Relaxed structures from a DFT study of the gas-phase abstraction Sc(MeCp)3 + OH → Sc(cyclo[C(CH2)CHCHCHCH])(MeCp)2 + H2O

They can include metastable forms and fragments. Learned potentials proposed many of the starting structures.

The reactants' complex (18 C, 22 H, 1 O and 1 Sc atoms, doublet), relaxed in ωB97X-D3(BJ):
42
pbc="F F F"
Sc -0.691 0.198 -0.106
C 2.897 -1.001 1.582
H 3.559 -0.244 2.036
H 3.328 -1.996 1.76
H 1.919 -0.91 2.087
C 2.715 -0.727 0.132
C 2.091 0.465 -0.418
H 1.795 1.332 0.171
C 2.082 0.339 -1.789
H 1.712 1.066 -2.512
C 2.711 -0.947 -2.133
H 2.838 -1.328 -3.148
C 3.085 -1.572 -0.966
H 3.56 -2.549 -0.87
C -0.438 3.426 1.39
H -0.916 3.104 2.329
H 0.649 3.277 1.487
H -0.615 4.51 1.295
C -1.001 2.684 0.211
C -0.377 2.501 -1.044
H 0.617 2.864 -1.312
C -1.271 1.802 -1.9
H -1.08 1.511 -2.934
C -2.457 1.559 -1.171
H -3.341 1.038 -1.537
C -2.284 2.08 0.134
H -3.01 2.034 0.947
C -1.641 -2.372 2.078
H -2.51 -1.824 2.473
H -0.763 -2.072 2.668
H -1.821 -3.449 2.23
C -1.429 -2.069 0.623
C -0.226 -2.235 -0.099
H 0.715 -2.595 0.316
C -0.458 -1.871 -1.456
H 0.275 -1.909 -2.26
C -1.803 -1.47 -1.572
H -2.291 -1.12 -2.482
C -2.396 -1.559 -0.283
H -3.428 -1.311 -0.03
O -0.145 0.277 1.762
H -0.152 1.063 2.31
